Relaxed structures from a DFT study of an N vacancy near the interface of Si3N4 on GaN(1-100)

They can include metastable forms and reference structures, such as a clean host or a free molecule. Learned potentials proposed many of the starting structures, and made any amorphous part.

A periodic cell (Ga80H18N149Si50, charge +1), relaxed in r2SCAN:
297
Lattice="12.7344 0 0 0 10.3688 0 -0.7444 -0.0573 24.4299" pbc="T T T"
Ga 4.676 2.397 0.402
Ga 7.74 2.615 0.448
N 4.52 4.456 0.546
Ga 10.886 2.474 0.567
Ga 1.345 2.505 0.661
N 1.234 4.552 0.702
N 7.66 4.647 0.683
N 1.285 9.543 0.672
N 4.597 9.697 0.698
N 10.796 9.72 0.741
N 10.776 4.48 0.763
Ga 1.224 7.615 0.93
Ga 4.455 7.791 0.879
Ga 7.654 7.753 0.948
Ga 10.792 7.741 0.986
N 7.695 9.679 0.951
N 3.016 1.928 1.505
Ga 2.96 10.339 1.547
N 12.461 1.918 1.618
N 6.202 1.994 1.569
N 9.281 1.973 1.55
Ga 2.906 5.122 1.589
Ga 6.093 0.043 1.705
Ga 9.258 0.039 1.744
Ga 6.071 5.144 1.69
Ga 12.389 5.136 1.721
Ga 12.437 10.339 1.664
Ga 9.227 5.154 1.756
N 2.865 7.07 1.762
N 6.024 7.084 1.769
N 9.224 7.096 1.868
N 12.37 7.086 1.872
Ga 2.97 2.545 3.402
Ga 6.133 2.57 3.44
N 2.925 4.499 3.434
N 2.916 9.709 3.418
Ga 9.287 2.566 3.46
Ga 12.467 2.551 3.483
N 6.088 4.517 3.5
N 12.448 4.497 3.533
N 6.101 9.718 3.527
N 9.299 9.724 3.548
N 12.466 9.704 3.489
N 9.262 4.506 3.554
Ga 2.894 7.745 3.565
Ga 6.069 7.759 3.58
Ga 12.44 7.746 3.651
Ga 9.259 7.763 3.651
N 1.362 1.93 4.363
N 4.535 1.932 4.379
N 7.706 1.937 4.407
N 10.878 1.93 4.412
Ga 1.338 5.139 4.415
Ga 4.492 5.154 4.423
Ga 1.346 10.348 4.391
Ga 4.497 10.349 4.405
Ga 7.689 10.357 4.446
Ga 10.863 5.148 4.479
Ga 7.669 5.161 4.467
N 1.32 7.096 4.489
N 4.48 7.109 4.476
N 7.652 7.112 4.504
N 10.849 7.102 4.536
Ga 10.891 10.352 4.456
Ga 1.359 2.56 6.237
Ga 4.534 2.57 6.242
N 1.347 9.701 6.229
N 4.507 9.712 6.24
Ga 7.711 2.569 6.267
Ga 10.895 2.558 6.277
N 1.351 4.511 6.258
N 4.52 4.522 6.26
N 7.69 4.517 6.29
N 10.879 4.507 6.306
Ga 1.335 7.743 6.312
Ga 4.509 7.756 6.305
Ga 7.679 7.754 6.329
N 7.71 9.707 6.263
N 10.91 9.698 6.278
Ga 10.868 7.741 6.354
Ga 6.109 -0.012 7.151
N 2.945 1.934 7.179
N 6.116 1.943 7.197
N 9.304 1.924 7.198
N 12.507 1.92 7.185
Ga 9.277 5.145 7.232
Ga 12.492 5.137 7.201
Ga 2.939 5.156 7.204
Ga 6.104 5.162 7.219
N 2.924 7.109 7.218
N 6.091 7.115 7.235
N 9.264 7.098 7.241
N 12.477 7.092 7.219
Ga 2.925 10.348 7.173
Ga 9.307 10.339 7.173
Ga 12.51 10.334 7.19
Ga -0.209 2.537 9.049
Ga 2.964 2.585 9.028
N -0.226 4.488 9.036
N 2.968 4.533 9.049
Ga -0.262 7.727 9.045
Ga 2.935 7.758 9.043
N -0.199 9.683 9.023
N 2.944 9.713 9.005
N 6.131 9.727 8.963
N 9.32 9.681 8.981
Ga 6.14 2.594 9.058
Ga 9.322 2.554 9.053
N 6.127 4.537 9.057
N 9.275 4.502 9.068
Ga 9.262 7.728 9.077
Ga 6.112 7.772 9.067
Ga 4.55 0.035 9.866
Ga 7.733 -0.015 9.868
N 10.872 7.05 9.939
N 1.335 7.094 9.943
Ga 10.916 10.291 9.903
N 1.403 1.91 9.989
N 7.738 1.947 9.996
N 10.93 1.878 9.967
N 4.536 1.994 10.003
Ga 1.364 5.134 9.963
Ga 10.895 5.097 9.952
Ga 4.56 5.179 10.012
Ga 7.692 5.158 10.042
N 4.517 7.129 9.977
N 7.673 7.108 10.036
Ga 1.383 10.325 9.989
N 7.752 9.689 11.637
N 4.613 9.782 11.638
Ga 1.294 7.737 11.748
N 10.943 9.591 11.685
Ga 1.457 2.527 11.832
Ga 10.972 2.461 11.824
N 10.9 4.404 11.76
N 1.405 4.473 11.789
Ga 10.832 7.648 11.762
Ga 4.487 7.825 11.775
Ga 7.792 2.602 11.856
Ga 4.563 2.677 11.863
N 4.607 4.624 11.881
N 7.659 4.553 11.908
Ga 7.648 7.765 11.89
N 1.431 9.694 11.852
Ga 6.223 0.058 12.541
N 6.168 1.978 12.648
N -0.3 6.97 12.645
Ga 9.355 10.153 12.613
Ga -0.235 4.967 12.713
N 2.855 7.107 12.702
Ga -0.232 10.248 12.741
N 9.381 1.744 12.791
N -0.095 1.853 12.753
Ga 9.331 4.966 12.793
Ga 2.944 5.171 12.768
N 9.271 6.95 12.771
Ga 3.138 10.338 12.762
N 6.001 7.376 12.933
N 3.039 1.932 12.976
Ga 6.124 5.305 13.036
H 6.158 2.156 13.654
N 3.854 9.177 14.147
H 11.975 9.875 14.13
Si 2.686 7.99 14.223
N 8.979 9.218 14.211
Si -0.285 7.437 14.312
N 9.316 3.893 14.385
N -0.287 4.045 14.359
N 3.184 4.348 14.423
Si 9.293 7.559 14.444
Si 5.469 8.566 14.35
N 6.38 9.987 14.372
Si 9.592 2.201 14.507
Si -0.091 2.38 14.46
Si 2.933 2.659 14.644
N 1.077 8.459 14.631
N 6.043 5.003 14.992
N 10.894 7.53 14.976
N 11.179 1.782 15.131
Si 7.886 10.059 15.184
N 1.427 2.125 15.396
N 0.296 6.302 15.441
H 11.18 0.846 15.524
Si 4.501 4.423 15.524
N 8.451 6.334 15.502
N 8.595 1.25 15.634
N 2.906 7.135 15.675
N 5.606 7.585 15.748
N 4.294 2.654 15.814
Si 9.207 4.698 15.865
Si -0.337 4.829 15.853
Si 6.791 6.318 16.024
H 10.946 7.295 15.96
Si 1.31 7.442 16.094
N 10.8 4.871 16.534
N 7.711 9.06 16.549
H 7.356 3.568 16.615
Si 4.228 7.113 16.668
H 6.735 8.832 16.709
N 2.295 0.083 16.914
N 8.319 3.582 16.95
N 4.304 5.377 16.992
Si 1.665 1.722 17.123
H 1.636 4.819 17.082
N 0.688 4.479 17.217
Si 8.704 1.886 17.305
Si 4.469 2.229 17.471
H 9.966 9.791 17.508
N 0.891 8.004 17.599
N 6.66 6.264 17.901
Si 8.601 9.484 17.918
Si 1.128 9.701 17.891
N 4.865 0.593 18.025
N 12.124 9.924 17.974
Si 10.892 5.37 18.139
N 3.901 8.086 18.072
Si 3.521 9.835 18.105
N 2.892 2.461 18.16
N 7.815 0.672 18.313
N 0.275 1.965 18.252
N 10.158 2.101 18.302
N 5.641 3.299 18.258
Si 5.416 5.1 18.252
N 10.995 7.052 18.33
Si -0.555 8.204 18.482
Si 11.553 1.028 18.706
Si 0.385 3.657 18.68
H 2.371 6.153 18.834
N 8.561 8.107 18.946
Si 6.289 0.284 19.039
N 9.393 5.204 19.071
N 11.613 4.223 19.218
Si 6.964 7.519 19.254
N 2.199 9.836 19.276
Si 9.99 3.54 19.41
Si 9.649 6.915 19.447
Si 3.466 6.966 19.358
N 6.121 9.006 19.417
N 4.791 5.843 19.719
Si 2.775 2.763 19.886
Si 5.797 2.785 19.923
N 1.571 4.034 19.904
H 7.446 4.438 19.923
N -0.008 8.375 20.092
H 5.458 8.931 20.185
N 11.114 0.404 20.409
N 6.095 1.211 20.499
N 4.301 3.258 20.551
N 6.907 3.919 20.623
Si 1.63 8.901 20.56
N 2.872 7.745 20.806
N 9.432 2.841 20.913
H 12.048 3.394 20.872
N 10.293 7.102 21.017
N 7.063 7.221 20.978
N 2.096 1.716 21.061
Si 4.804 4.803 21.117
H 11.064 6.438 21.138
Si 12.026 9.502 21.157
H 7.247 6.275 21.277
H 2.704 0.999 21.444
N 12.076 2.543 21.418
Si 1.676 4.74 21.437
Si 10.599 1.717 21.544
Si 8.034 3.303 21.877
N 3.283 5.232 21.859
N 0.909 9.612 21.935
Si 0.859 2.205 22.142
N 1.006 6.175 22.189
Si 2.606 6.862 22.233
Si 6.009 1.039 22.307
H 11.484 3.809 22.434
Si 7.114 8.325 22.391
Si 10.043 7.882 22.476
N 8.768 9.051 22.592
N 5.999 9.664 22.622
N 1.241 3.752 22.732
N 5.528 4.942 22.714
N 8.444 4.703 22.824
N 11.313 9.251 22.778
N 7.181 2.188 22.91
N 11.414 4.731 22.875
N 10.124 1.388 23.204
Si 4.096 9.939 23.234
N 4.556 1.298 23.283
Si 0.285 5.057 23.419
N 0.534 1.308 23.548
Si 4.033 5.279 23.498
Si 6.987 5.4 23.523
Si 0.343 10.013 23.459
Si 9.882 10.102 23.458
Si 9.952 5.167 23.587
N 6.979 7.102 23.616
N 3.495 6.897 23.664
N 10.07 6.837 23.762
H 0.123 6.775 24.033
H 6.862 9.856 24.382

A periodic cell (Ga80H18N149Si50, charge -1), relaxed in r2SCAN:
297
Lattice="12.7344 0 0 0 10.3688 0 -0.7444 -0.0573 24.4299" pbc="T T T"
Ga 10.934 2.449 0.54
Ga 4.681 2.471 0.473
Ga 7.778 2.602 0.461
N 4.527 4.511 0.538
N 1.527 9.586 0.598
Ga 1.444 2.531 0.681
N 1.271 4.567 0.672
N 7.663 4.63 0.687
N 10.843 9.697 0.686
N 10.799 4.47 0.75
N 4.691 9.702 0.791
Ga 1.296 7.684 0.896
Ga 10.827 7.734 0.933
Ga 4.499 7.776 0.919
Ga 7.698 7.743 0.963
N 7.761 9.676 0.959
N 9.327 1.961 1.533
Ga 12.561 10.329 1.513
N 12.535 1.915 1.555
N 3.09 1.95 1.589
N 6.238 2.001 1.57
Ga 2.913 5.138 1.609
Ga 9.35 0.025 1.74
Ga 12.426 5.144 1.696
Ga 6.094 5.156 1.707
Ga 3.034 10.361 1.692
Ga 6.197 0.058 1.764
Ga 9.258 5.149 1.752
N 2.904 7.081 1.769
N 6.064 7.094 1.796
N 12.427 7.108 1.81
N 9.264 7.09 1.865
Ga 12.514 2.538 3.446
N 2.955 4.513 3.449
N 12.53 9.712 3.406
Ga 3.01 2.564 3.46
Ga 6.172 2.574 3.462
Ga 9.33 2.558 3.452
N 6.115 4.517 3.507
N 9.29 4.499 3.547
N 12.482 4.492 3.505
N 2.982 9.697 3.494
N 9.348 9.717 3.544
Ga 2.928 7.735 3.589
Ga 6.109 7.761 3.61
Ga 9.301 7.758 3.647
Ga 12.477 7.759 3.606
N 6.152 9.72 3.557
N 1.393 1.929 4.371
N 4.585 1.935 4.41
N 7.751 1.935 4.408
N 10.928 1.925 4.39
Ga 1.355 5.137 4.419
Ga 4.523 5.156 4.441
Ga 1.368 10.347 4.391
Ga 10.96 10.346 4.419
Ga 10.9 5.141 4.463
Ga 7.705 5.157 4.471
N 1.34 7.094 4.481
N 4.519 7.107 4.494
N 7.694 7.108 4.511
N 10.897 7.096 4.514
Ga 4.554 10.356 4.456
Ga 7.751 10.357 4.462
Ga 1.381 2.556 6.243
N 1.371 9.697 6.233
Ga 4.567 2.571 6.268
Ga 7.744 2.565 6.272
Ga 10.93 2.55 6.261
N 1.373 4.508 6.262
N 4.546 4.52 6.277
N 7.715 4.513 6.295
N 10.905 4.501 6.295
Ga 1.354 7.74 6.307
Ga 7.712 7.75 6.336
Ga 10.903 7.738 6.335
Ga 4.537 7.752 6.323
N 4.545 9.706 6.276
N 7.744 9.703 6.275
N 10.948 9.694 6.257
Ga 6.147 -0.013 7.17
N -0.204 1.913 7.192
N 2.971 1.931 7.19
N 6.153 1.94 7.213
N 9.339 1.919 7.196
Ga 9.307 5.14 7.225
Ga 12.511 5.131 7.199
Ga 2.957 5.153 7.209
Ga 6.131 5.159 7.226
N 2.944 7.106 7.223
N 6.123 7.111 7.246
N 9.301 7.093 7.238
N 12.501 7.086 7.22
Ga -0.2 10.33 7.188
Ga 2.947 10.346 7.181
Ga 9.349 10.335 7.167
Ga -0.195 2.531 9.049
Ga 9.342 2.55 9.049
Ga 2.98 2.581 9.035
N -0.215 4.482 9.04
Ga -0.247 7.722 9.041
Ga 2.948 7.755 9.043
N -0.184 9.676 9.03
N 2.958 9.709 9.017
N 6.151 9.721 8.982
N 9.341 9.677 8.983
Ga 6.161 2.59 9.066
N 2.982 4.53 9.059
N 6.142 4.534 9.069
N 9.29 4.497 9.069
Ga 9.282 7.723 9.071
Ga 6.131 7.768 9.073
Ga 4.565 0.033 9.87
Ga 7.756 -0.019 9.871
Ga 10.907 5.092 9.947
N 10.886 7.044 9.944
N 1.347 7.089 9.949
Ga 10.932 10.287 9.904
N 1.417 1.906 9.997
N 7.76 1.943 10.005
N 10.944 1.872 9.975
N 4.554 1.991 10.015
Ga 1.375 5.13 9.96
Ga 4.572 5.175 10.015
Ga 7.708 5.154 10.042
N 4.531 7.126 9.985
N 7.692 7.104 10.044
Ga 1.394 10.322 9.991
N 7.758 9.685 11.646
N 4.615 9.781 11.65
Ga 1.294 7.737 11.743
N 10.945 9.586 11.693
Ga 1.463 2.526 11.83
Ga 10.973 2.457 11.821
N 10.9 4.4 11.761
N 1.406 4.472 11.793
Ga 10.832 7.645 11.758
Ga 4.487 7.823 11.775
Ga 7.8 2.599 11.856
Ga 4.566 2.677 11.864
N 4.609 4.627 11.893
N 7.659 4.552 11.915
Ga 7.65 7.761 11.89
N 1.433 9.692 11.864
Ga 6.227 0.058 12.542
N -0.303 6.969 12.648
Ga 9.359 10.147 12.619
N 6.174 1.977 12.655
Ga -0.236 4.967 12.702
N 2.851 7.111 12.714
Ga -0.232 10.248 12.742
Ga 3.137 -0.03 12.765
N 9.385 1.733 12.805
N -0.092 1.851 12.756
Ga 9.333 4.96 12.787
Ga 2.942 5.174 12.763
N 9.272 6.944 12.781
N 5.998 7.382 12.946
N 3.04 1.931 12.989
Ga 6.125 5.306 13.036
H 6.165 2.158 13.661
H 11.977 9.891 14.137
Si 2.67 7.997 14.23
N 3.842 9.181 14.164
N 8.972 9.209 14.221
N -0.304 4.042 14.349
Si -0.296 7.433 14.309
Si 5.458 8.565 14.35
N 9.302 3.886 14.385
N 3.165 4.355 14.426
Si 9.287 7.552 14.447
N 6.372 9.984 14.378
Si 9.588 2.195 14.512
Si -0.101 2.38 14.453
Si 2.922 2.664 14.637
N 1.058 8.46 14.643
N 6.03 5.002 15.006
N 10.886 7.526 14.984
N 11.175 1.785 15.142
Si 7.877 10.05 15.187
N 1.413 2.136 15.393
N 0.285 6.292 15.434
H 11.178 0.852 15.538
Si 4.481 4.429 15.52
N 8.437 6.33 15.514
N 8.59 1.235 15.641
N 2.882 7.143 15.686
N 4.287 2.658 15.801
Si -0.358 4.824 15.838
N 5.588 7.582 15.754
Si 9.187 4.688 15.863
Si 6.774 6.314 16.03
H 10.942 7.302 15.969
Si 1.283 7.438 16.101
H 7.347 3.512 16.493
N 10.785 4.859 16.523
N 7.688 9.06 16.557
Si 4.207 7.114 16.669
H 6.714 8.808 16.694
N 2.246 0.081 16.895
N 8.276 3.56 16.914
N 4.263 5.376 16.992
Si 1.632 1.725 17.112
H 1.601 4.824 17.086
N 0.654 4.479 17.211
Si 8.677 1.877 17.304
Si 4.444 2.235 17.453
N 0.836 7.99 17.604
H 9.923 9.765 17.574
N 6.618 6.266 17.908
Si 8.547 9.469 17.948
Si 1.073 9.693 17.869
N 4.818 0.595 18
N 12.078 9.914 17.968
N 2.866 2.477 18.131
Si 10.875 5.343 18.131
N 3.871 8.099 18.063
Si 3.467 9.844 18.084
N 0.251 1.964 18.248
Si 5.378 5.099 18.245
N 7.767 0.671 18.326
N 10.129 2.083 18.3
N 5.608 3.298 18.255
N 10.947 7.032 18.345
Si 12.13 8.197 18.516
Si 11.534 1.013 18.728
Si 0.354 3.656 18.671
H 2.309 6.232 18.929
Si 6.229 0.291 19.027
N 9.35 5.136 18.989
N 8.483 8.076 18.96
N 11.588 4.204 19.227
N 2.143 9.838 19.248
Si 6.878 7.524 19.276
Si 9.97 3.509 19.407
Si 9.558 6.843 19.4
Si 3.454 7.021 19.381
N 6.057 9.021 19.417
N 4.75 5.856 19.7
Si 2.757 2.824 19.842
Si 5.766 2.794 19.922
N 1.558 4.089 19.857
H 7.466 4.386 19.907
N -0.064 8.377 20.121
H 5.387 8.958 20.181
N 11.147 0.422 20.409
N 5.989 1.2 20.496
N 4.274 3.297 20.536
Si 1.568 8.914 20.538
N 6.921 3.874 20.606
N 2.907 7.854 20.833
N 9.441 2.82 20.923
H 12.05 3.389 20.95
N 2.108 1.77 21.014
N 9.984 6.895 21.018
N 6.87 7.237 21.001
Si 4.763 4.835 21.109
H 10.671 6.17 21.24
H 7.149 6.31 21.293
Si 11.988 9.482 21.261
Si 1.642 4.837 21.379
H 2.82 1.202 21.459
N -0.642 2.543 21.503
Si 10.623 1.694 21.552
N 3.263 5.299 21.84
Si 8.018 3.247 21.875
N 0.884 9.623 21.939
Si 0.923 2.286 22.147
N 0.996 6.273 22.135
Si 2.596 6.916 22.221
Si 5.88 1.041 22.299
Si 9.786 7.841 22.391
Si 6.905 8.308 22.437
H 11.493 3.845 22.49
N 8.514 9.049 22.625
N 11.006 9.053 22.561
N 5.677 9.633 22.643
N 1.22 3.866 22.667
N 5.5 4.921 22.693
N 8.408 4.641 22.834
N 7.121 2.124 22.891
N 11.401 4.801 22.852
N 10.141 1.324 23.178
N 4.441 1.374 23.284
Si 0.279 5.15 23.399
Si 9.843 10.032 23.392
Si 4.026 5.331 23.487
Si 6.958 5.366 23.527
Si 1.421 10.147 23.452
Si 4.018 10.073 23.491
N 0.922 1.389 23.561
Si 9.916 5.161 23.588
N 3.511 6.975 23.642
N 6.844 7.065 23.637
N 9.882 6.825 23.727
H 0.134 6.747 24.037
H 6.961 9.887 24.407

A periodic cell (Ga80H18N149Si50, charge +1), relaxed in r2SCAN:
297
Lattice="12.7344 0 0 0 10.3688 0 -0.7444 -0.0573 24.4299" pbc="T T T"
Ga 4.683 2.402 0.343
Ga 7.729 2.605 0.434
Ga 1.352 2.369 0.51
N 4.497 4.469 0.501
Ga 10.878 2.44 0.568
N 4.581 9.674 0.642
N 1.185 4.518 0.656
N 7.637 4.639 0.663
N 1.257 9.512 0.724
N 10.811 9.676 0.74
N 10.742 4.434 0.784
Ga 4.413 7.767 0.831
Ga 1.217 7.576 0.949
Ga 7.628 7.743 0.938
N 7.684 9.665 0.942
Ga 10.789 7.694 1.016
N 3.004 1.9 1.429
N 9.272 1.942 1.539
N 6.187 1.981 1.542
Ga 2.884 5.095 1.54
Ga 2.955 10.303 1.516
N 12.478 1.882 1.556
Ga 6.027 5.125 1.649
Ga 6.064 0.026 1.67
Ga 9.248 0.011 1.735
Ga 12.373 5.096 1.715
N 5.995 7.069 1.732
Ga 12.456 10.303 1.665
Ga 9.188 5.132 1.756
N 2.855 7.036 1.779
N 12.354 7.039 1.887
N 9.202 7.075 1.858
Ga 2.951 2.522 3.349
Ga 9.277 2.544 3.449
Ga 12.473 2.523 3.444
Ga 6.118 2.555 3.414
N 2.904 4.472 3.398
N 2.91 9.691 3.404
N 6.072 4.503 3.472
N 9.244 4.484 3.55
N 12.437 4.465 3.523
N 6.086 9.7 3.502
N 9.291 9.702 3.539
N 12.454 9.68 3.493
Ga 2.885 7.725 3.56
Ga 6.046 7.74 3.55
Ga 9.243 7.742 3.647
Ga 12.431 7.721 3.656
N 1.356 1.906 4.337
N 4.516 1.917 4.347
N 7.692 1.919 4.39
N 10.879 1.911 4.386
Ga 1.331 5.116 4.397
Ga 4.473 5.133 4.396
Ga 1.343 10.324 4.379
Ga 4.486 10.332 4.385
Ga 7.672 10.337 4.426
Ga 10.883 10.332 4.448
Ga 7.645 5.144 4.452
Ga 10.851 5.125 4.468
N 1.31 7.073 4.49
N 4.472 7.088 4.47
N 7.631 7.096 4.488
N 10.832 7.079 4.534
Ga 1.353 2.543 6.215
Ga 4.521 2.555 6.216
N 1.344 4.494 6.245
N 4.509 4.507 6.241
N 1.341 9.686 6.223
N 4.501 9.699 6.227
N 7.701 9.693 6.249
Ga 10.892 2.542 6.257
Ga 7.701 2.554 6.251
N 7.679 4.504 6.278
N 10.871 4.491 6.297
Ga 1.327 7.726 6.308
Ga 4.502 7.74 6.294
Ga 7.666 7.739 6.316
Ga 10.858 7.726 6.349
N 10.902 9.683 6.272
Ga 6.101 10.345 7.138
N 2.937 1.921 7.165
N 6.105 1.932 7.181
N 9.298 1.913 7.182
N 12.502 1.907 7.172
Ga 2.931 5.142 7.191
Ga 6.092 5.149 7.206
Ga 9.268 5.132 7.22
Ga 12.485 5.123 7.192
N 2.918 7.096 7.216
N 6.082 7.103 7.231
N 9.252 7.086 7.237
N 12.468 7.079 7.218
Ga 2.92 10.335 7.162
Ga 9.297 10.327 7.161
Ga 12.504 10.321 7.18
Ga -0.212 2.529 9.037
Ga 9.319 2.547 9.039
Ga 2.959 2.576 9.014
Ga 6.134 2.586 9.043
N -0.23 4.48 9.031
N 2.962 4.525 9.042
N 6.122 4.53 9.049
Ga -0.266 7.719 9.043
Ga 2.931 7.748 9.039
N -0.203 9.675 9.018
N 2.94 9.704 8.998
N 6.126 9.719 8.955
N 9.316 9.674 8.973
N 9.273 4.496 9.062
Ga 9.258 7.72 9.072
Ga 6.106 7.763 9.061
Ga 4.546 0.027 9.859
Ga 7.729 -0.021 9.859
Ga 10.893 5.092 9.95
N 10.868 7.046 9.944
N 1.33 7.088 9.948
Ga 10.912 10.287 9.894
N 1.399 1.905 9.983
N 7.734 1.943 9.984
N 10.926 1.875 9.962
N 4.532 1.986 9.993
Ga 1.36 5.128 9.96
Ga 4.555 5.172 10.004
Ga 7.688 5.152 10.035
N 4.512 7.123 9.978
N 7.668 7.103 10.035
Ga 1.38 10.318 9.983
N 7.752 9.69 11.632
N 4.611 9.777 11.634
N 10.942 9.594 11.679
Ga 1.457 2.527 11.825
Ga 10.974 2.466 11.817
Ga 7.791 2.602 11.844
N 10.902 4.409 11.765
N 1.403 4.473 11.791
Ga 10.835 7.649 11.768
Ga 1.294 7.733 11.753
Ga 4.485 7.82 11.778
Ga 4.562 2.674 11.852
N 4.605 4.622 11.876
N 7.663 4.553 11.906
Ga 7.647 7.765 11.888
N 1.43 9.692 11.851
Ga 6.22 0.056 12.534
N 6.168 1.976 12.637
Ga 9.355 10.163 12.603
Ga -0.234 4.971 12.722
N -0.297 6.977 12.668
N 2.852 7.106 12.716
Ga -0.233 10.253 12.734
N 9.381 1.756 12.79
N -0.093 1.859 12.755
Ga 9.331 4.972 12.798
Ga 2.946 5.168 12.771
N 9.27 6.957 12.779
Ga 3.138 10.334 12.759
N 6.001 7.378 12.936
N 3.041 1.929 12.969
Ga 6.125 5.305 13.027
H 6.157 2.157 13.643
H 11.979 9.864 14.121
Si 2.689 7.991 14.241
N 3.856 9.179 14.151
N 8.991 9.237 14.208
Si -0.281 7.451 14.336
N 9.335 3.909 14.404
N -0.271 4.055 14.38
N 3.191 4.342 14.426
Si 9.293 7.575 14.449
Si 5.47 8.569 14.358
N 6.384 9.99 14.368
Si 9.6 2.215 14.505
Si -0.081 2.385 14.464
Si 2.945 2.652 14.639
N 1.084 8.47 14.662
N 6.05 5.007 14.98
N 10.891 7.541 14.991
N 11.185 1.787 15.13
Si 7.891 10.078 15.173
N 1.44 2.103 15.392
H 11.184 0.843 15.501
Si 4.516 4.414 15.521
N 0.291 6.324 15.484
N 8.452 6.347 15.515
N 8.598 1.275 15.633
N 2.914 7.139 15.696
N 4.311 2.64 15.8
N 5.608 7.593 15.765
Si 9.218 4.72 15.882
Si -0.329 4.839 15.875
Si 6.784 6.315 16.02
H 10.941 7.269 15.964
Si 1.323 7.458 16.126
N 7.726 9.072 16.534
N 10.807 4.91 16.565
Si 4.234 7.107 16.695
H 6.754 8.824 16.695
H 7.362 3.653 16.809
N 2.323 0.063 16.967
N 8.36 3.617 17.007
N 4.336 5.367 16.988
Si 1.681 1.704 17.117
H 1.644 4.803 17.093
N 0.694 4.471 17.233
Si 8.719 1.905 17.304
Si 4.484 2.216 17.46
H 9.989 9.805 17.479
N 0.939 8.006 17.655
N 6.672 6.255 17.914
Si 8.619 9.511 17.89
N 4.88 0.585 18.043
Si 1.168 9.716 17.964
N 12.153 9.929 17.99
N 2.903 2.456 18.136
N 3.899 8.044 18.12
N 0.285 1.949 18.247
N 5.679 3.286 18.222
Si 10.932 5.395 18.175
Si 3.553 9.8 18.162
N 7.838 0.684 18.297
N 10.178 2.122 18.297
Si 5.425 5.084 18.266
N 11.045 7.08 18.392
Si -0.503 8.23 18.496
Si 11.548 1.034 18.695
Si 0.403 3.638 18.696
H 2.423 6.026 18.699
N 8.575 8.139 18.928
Si 6.319 0.278 19.034
N 11.633 4.229 19.227
N 9.44 5.261 19.153
Si 6.985 7.516 19.235
Si 10.015 3.549 19.425
Si 3.419 6.856 19.371
Si 9.647 6.958 19.439
N 6.139 8.998 19.394
N 2.231 9.816 19.354
N 4.784 5.778 19.745
Si 2.792 2.708 19.87
Si 5.851 2.769 19.887
N 1.577 3.968 19.928
H 7.452 4.492 19.947
N 0.003 8.506 20.16
H 5.471 8.923 20.16
N 10.869 0.292 20.35
N 6.182 1.205 20.486
N 4.334 3.16 20.493
N 6.938 3.898 20.602
Si 1.657 8.86 20.638
N 2.719 7.53 20.768
N 9.449 2.852 20.919
H 12.059 3.299 20.892
N 2.132 1.6 21.021
H 11.312 6.86 21.007
N 7.204 7.195 20.956
N 10.478 7.469 20.957
Si 11.444 9.2 20.968
Si 4.712 4.713 21.137
N 12.08 2.332 21.186
H 6.807 6.323 21.274
H 2.822 1.005 21.479
Si 10.544 1.641 21.497
Si 1.674 4.659 21.488
Si 8.035 3.312 21.859
N 3.239 4.968 21.914
Si 0.83 2.032 22.03
N 0.883 6.007 22.24
Si 6.078 1.047 22.283
H 11.298 3.698 22.327
Si 2.156 7.227 22.395
Si 7.173 8.321 22.384
N 1.4 8.849 22.393
Si 10.052 7.831 22.59
N 8.832 9.019 22.623
N 6.124 9.686 22.609
N 1.112 3.56 22.695
N 5.497 5.011 22.687
N 8.415 4.704 22.814
N 11.38 9.194 22.75
N 7.22 2.198 22.904
N 11.31 4.557 22.854
Si 4.209 9.912 23.143
N 4.616 1.285 23.249
N 10.137 1.353 23.181
N 0.555 1.045 23.372
Si 0.194 4.842 23.372
Si 3.929 5.327 23.421
Si 0.395 9.734 23.434
Si 6.953 5.402 23.502
Si 9.939 10.084 23.482
Si 9.901 5.071 23.606
N 3.3 6.895 23.623
N 6.998 7.108 23.601
N 10.108 6.736 23.784
H 0.157 6.981 23.975
H 6.868 9.841 24.37
